DFT results

| formula | system | functional | remark | surface density of contacts between the film's O and the electrode's Cr [per nm²] | shortest distance from a film oxygen atom to an electrode chromium atom [angstrom] | avg. contact length, film O to electrode Cr [angstrom] | surface density of contacts between the film's Pb and the electrode's Cr [per nm²] | shortest distance from a film lead atom to an electrode chromium atom [angstrom] | avg. contact length, film Pb to electrode Cr [angstrom] |
|---|---|---|---|---|---|---|---|---|---|
| shorted PbZr0.5Ti0.5O3-based FeCAP (P4mm phase, (001) orientation) with Cr(001) electrodes | 17 cation planes thick, ending in PbO, ordered alloy, bcc Cr strained to fit the film, abrupt single-domain model, at the interface that the polarization points toward | r2SCAN+rVV10 | not checked against measurements | 6.3 | 1.91 | 1.96 | 18.9 | 2.52 | 3.11 |